Calculations on ScIr₂Ga (space group Fm3̄m) with PBEsol yield a density of states within about 0.2 eV of the Fermi level of 0.102 states/eV per atom.
Calculations on tungsten diphosphide (WP₂) (space group Immm) (same cell size and shape as TaP₂) with HSEsol yield a density of states within about 0.2 eV of the Fermi level of 0.409 states/eV per atom.
With TPSS, we obtain for Zr2GaSb3 (space group P-4m2) (+1.2% shear strain between [100] and [001]) a density of states within about 0.2 eV of the Fermi level of 0.369 states/eV per atom.
With r2SCAN, we obtain for CaGeC (space group P4/nmm) a density of states within about 0.2 eV of the Fermi level of 0.213 states/eV per atom, a Drude plasma energy (mean over directions) of 2.374 eV, a Drude plasma energy (in the basal plane) of 2.332 eV, a Drude plasma energy (along c) of 2.457 eV, a resistivity times mean free path, ρλ (mean over directions) of 41.70 10⁻¹⁶ Ω m² and a resistivity times mean free path, ρλ (in the basal plane) of 43.29 10⁻¹⁶ Ω m².
With WC, we obtain for Y2Fe4Si3Ge (space group Amm2) a density of states within about 0.2 eV of the Fermi level of 0.852 states/eV per atom.
Calculations on Pd₂NiSn (space group Fm3̄m) with r2SCAN yield a density of states within about 0.2 eV of the Fermi level of 0.562 states/eV per atom and a mean Fermi velocity of 6.186 10⁵ m/s.
With revTPSS, we obtain for Ni₃Ag₂Bi (space group P6̄m2) a density of states within about 0.2 eV of the Fermi level of 0.841 states/eV per atom.
Calculations on InBP₂ (space group R3m) (uniaxial [11̄00] strain of +2.4%) with LDA yield a density of states within about 0.2 eV of the Fermi level of 0.055 states/eV per atom.
Calculations on Mo2SnS6 (space group P-3m1) with mBEEF yield a density of states within about 0.2 eV of the Fermi level of 0.274 states/eV per atom.
With PBEsol, we obtain for Zr5Cr (space group Cmmm) (remark: doubtful: it relaxed to a cell whose proportions differ from the given one's by over 8%) a density of states within about 0.2 eV of the Fermi level of 1.323 states/eV per atom, a spin polarisation near the Fermi level of -11.20 %, a shear modulus (Hill average) of 34.58 GPa, a Young's modulus (Hill average) of 93.45 GPa, a largest spin moment on one atom of 0.342 μB and a Poisson's ratio (Hill average) of 0.351.
Calculations on Pb2GeSi5 (space group P3m1) (on the lattice of Sn2GeSi5) with r2SCAN yield a density of states within about 0.2 eV of the Fermi level of 0.128 states/eV per atom.
Calculations on HfWTi₂C₄ (space group Pmmm) with r2SCAN+SOC yield a density of states within about 0.2 eV of the Fermi level of 0.319 states/eV per atom.
With r2SCAN, we obtain for MgSc2Zn (space group P4mm) a density of states within about 0.2 eV of the Fermi level of 0.985 states/eV per atom, a mean Fermi velocity of 3.119 10⁵ m/s, a Drude plasma energy (mean over directions) of 3.861 eV, a Drude plasma energy (in the basal plane) of 4.350 eV, a Drude plasma energy (along c) of 2.624 eV and a resistivity times mean free path, ρλ (mean over directions) of 12.52 10⁻¹⁶ Ω m².
Calculations on ZnLa3O (space group Pm-3m) with PBEsol+SOC (remark: doubtful) yield a density of states within about 0.2 eV of the Fermi level of 0.681 states/eV per atom.
Calculations on MoPt (space group Pmma) with r2SCAN+SOC yield a density of states within about 0.2 eV of the Fermi level of 0.672 states/eV per atom and a mean Fermi velocity of 3.778 10⁵ m/s.
Calculations on YB2 (space group I4/mmm) (on the lattice of YC2) with r2SCAN yield a density of states within about 0.2 eV of the Fermi level of 0.436 states/eV per atom and a mean Fermi velocity of 6.371 10⁵ m/s.